- ferroelectric orthorhombic hafnium oxide, W replacing Hf (WHf), net spin 1 μB at charge +1 and 2 μB at charge 0: HISS (remark: from an extrapolated curve; such barriers missed their lab check, and real ones can be far lower) classical capture barrier from the configuration-coordinate curves (hole capture at charge 0) 2.09 eV